[HSE06+D3] Hf2TiSe6 (space group P-31m), isolated sheet, 1 layer thick: mean distance to the nearest neighbour = 2.589 Å, height between the outermost atoms = 3.085 Å, lattice constant a = 6.370 Å
[PBEsol] NbRuRhAl, (110)-oriented film, thickness ≈ 8 Å, Ga substituted for the outermost Al: mean distance to the nearest neighbour = 2.550 Å, height between the outermost atoms = 6.875 Å, distance from a replaced site to the nearest atom of the rest of the film = 2.583 Å
[r2SCAN] AuCu2Sn3 (11-20) surface (space group R-3), d_slab = 10.9 Å: mean distance to the nearest neighbour = 2.601 Å, distance between the film's outermost nuclei = 9.476 Å, shortest distance between two atoms = 2.519 Å
[PBEsol] RuCo3Ni3 (11-20) surface (space group R3m), d_slab = 6.3 Å: mean distance to the nearest neighbour = 2.361 Å, distance between the film's outermost nuclei = 5.035 Å, shortest distance between two atoms = 2.316 Å
[r2SCAN] Sc4Co2Cu (10-11) surface (space group R-3m), d_slab = 11.2 Å: mean distance to the nearest neighbour = 2.553 Å, distance between the film's outermost nuclei = 10.31 Å, shortest distance between two atoms = 2.401 Å
[HSE06] InSeO3F (010) surface (space group P2_1/m), d_slab = 10.2 Å: mean distance to the nearest neighbour = 1.839 Å, distance between the film's outermost nuclei = 9.184 Å, shortest distance between two atoms = 1.660 Å
[r2SCAN] Ta2NbWC3 (11-20) surface (space group R3m), d_slab = 4.6 Å: mean distance to the nearest neighbour = 2.061 Å, distance between the film's outermost nuclei = 3.199 Å, shortest distance between two atoms = 2.008 Å
[r2SCAN] Cd5SSeTe3 (11-20) surface (space group R3m), d_slab = 8.9 Å: mean distance to the nearest neighbour = 2.653 Å, distance between the film's outermost nuclei = 7.602 Å, shortest distance between two atoms = 2.484 Å
[rVV10] VSnPtS6 (space group Cm), isolated sheet, 2-layer: mean distance to the nearest neighbour = 2.428 Å, height between the outermost atoms = 8.507 Å, mean spacing of the layers = 5.560 Å
[HSE06] ceria (CeO2) (space group Fm-3m), (111) slab, d_slab = 9.3 Å: mean distance to the nearest neighbour = 2.303 Å, distance between the film's outermost nuclei = 7.681 Å, shortest distance between two atoms = 2.293 Å
[r2SCAN] Ti6MnP2 (10-10) surface (space group P-62m), d_slab = 5.9 Å (remark: doubtful): mean distance to the nearest neighbour = 2.460 Å, distance between the film's outermost nuclei = 4.447 Å, shortest distance between two atoms = 2.412 Å
[HSE06] scheelite-type ScVO4 (001) surface, d_slab = 5.3 Å: mean distance to the nearest neighbour = 1.759 Å, distance between the film's outermost nuclei = 4.433 Å, shortest distance between two atoms = 1.668 Å
[PBEsol] V3S4 (110) surface (space group C2/m), d_slab = 9.2 Å (remark: not the ground state): mean distance to the nearest neighbour = 2.258 Å, distance between the film's outermost nuclei = 8.576 Å, shortest distance between two atoms = 2.201 Å
[r2SCAN] Ag2ZnIn2S5 (010) surface (space group Cm), d_slab = 6.0 Å: mean distance to the nearest neighbour = 2.369 Å, distance between the film's outermost nuclei = 4.585 Å, shortest distance between two atoms = 2.211 Å
[r2SCAN] Ta6WC7 (100) surface (space group C2/m), d_slab = 9.8 Å: mean distance to the nearest neighbour = 2.090 Å, distance between the film's outermost nuclei = 9.241 Å, shortest distance between two atoms = 2.015 Å
[r2SCAN] TaMo2C (11-20) surface (space group P6_3/mmc), d_slab = 4.5 Å: mean distance to the nearest neighbour = 2.192 Å, distance between the film's outermost nuclei = 3.197 Å, shortest distance between two atoms = 2.017 Å
[r2SCAN] Ca5Pd4Ag (101) surface (space group P4/mmm), d_slab = 3.4 Å: mean distance to the nearest neighbour = 2.784 Å, distance between the film's outermost nuclei = 3.340 Å, shortest distance between two atoms = 2.722 Å
[PBEsol] Mg2Zn3Al2, (010)-oriented film, about 10 Å thick, orientation given in the ordered crystal's axes, with mercury in place of the outermost magnesium: mean distance to the nearest neighbour = 2.772 Å, height between the outermost atoms = 8.980 Å, distance from a replaced site to the nearest atom of the rest of the film = 2.794 Å
[r2SCAN] Ti3Ir2Pt (110) surface (space group P4/mmm), d_slab = 8.1 Å: mean distance to the nearest neighbour = 2.600 Å, distance between the film's outermost nuclei = 6.856 Å, shortest distance between two atoms = 2.537 Å
[r2SCAN] LuNiAl2 (space group Cmcm), (001) surface, 10.2 Å film: mean distance to the nearest neighbour = 2.495 Å, distance between the film's outermost nuclei = 9.283 Å, shortest distance between two atoms = 2.394 Å
[HSE06] Cs2BeO2 (010) surface (space group C2/m), d_slab = 5.9 Å: mean distance to the nearest neighbour = 2.013 Å, distance between the film's outermost nuclei = 3.406 Å, shortest distance between two atoms = 1.505 Å
[HSE06] In2SnTeO8 (010) surface (space group Cmmm), d_slab = 3.5 Å: mean distance to the nearest neighbour = 1.988 Å, distance between the film's outermost nuclei = 2.513 Å, shortest distance between two atoms = 1.924 Å
[r2SCAN] BaPt4Si4 (100) surface (space group I4/m), d_slab = 12.7 Å: mean distance to the nearest neighbour = 2.472 Å, distance between the film's outermost nuclei = 11.24 Å, shortest distance between two atoms = 2.321 Å
[HSE06] Li3Ba2NbN4 (001) surface (space group C2/c), d_slab = 4.8 Å: mean distance to the nearest neighbour = 2.117 Å, distance between the film's outermost nuclei = 3.790 Å, shortest distance between two atoms = 1.918 Å
[PBEsol] Ti3CrN4 (11-20) surface (space group R-3m), d_slab = 4.5 Å: mean distance to the nearest neighbour = 1.996 Å, distance between the film's outermost nuclei = 2.935 Å, shortest distance between two atoms = 1.929 Å
[HSE06] LiVSe2 (11-20) surface (space group R3m), d_slab = 10.1 Å: mean distance to the nearest neighbour = 2.423 Å, distance between the film's outermost nuclei = 9.733 Å, shortest distance between two atoms = 2.297 Å
[HSE06] Cd3HgS2Se2 (11-20) surface (space group R3m), d_slab = 6.3 Å: mean distance to the nearest neighbour = 2.533 Å, distance between the film's outermost nuclei = 4.689 Å, shortest distance between two atoms = 2.456 Å
[HSE06] LaYSc2O6 (110) surface (space group Pmn2_1), d_slab = 9.3 Å: mean distance to the nearest neighbour = 2.077 Å, distance between the film's outermost nuclei = 8.983 Å, shortest distance between two atoms = 1.949 Å
[PBEsol] CoPt2O6, (10-10)-oriented film, about 13 Å thick, orientation given in the ordered crystal's axes, with sulfur in place of the outermost oxygen: mean distance to the nearest neighbour = 1.951 Å, height between the outermost atoms = 15.27 Å, distance from a replaced site to the nearest atom of the rest of the film = 2.262 Å
[PBEsol] BAs, (110)-oriented film, thickness ≈ 12 Å, Sb substituted for the outermost As: mean distance to the nearest neighbour = 2.057 Å, height between the outermost atoms = 11.03 Å, distance from a replaced site to the nearest atom of the rest of the film = 2.183 Å
[r2SCAN] Sr3Cu2Ga7 (space group C2/m), (100) surface, 4.6 Å film: mean distance to the nearest neighbour = 2.664 Å, distance between the film's outermost nuclei = 3.592 Å, shortest distance between two atoms = 2.415 Å
[HSE06] BaIn2Te4 (101) surface (space group P4/nbm), d_slab = 10.9 Å: mean distance to the nearest neighbour = 2.848 Å, distance between the film's outermost nuclei = 10.09 Å, shortest distance between two atoms = 2.628 Å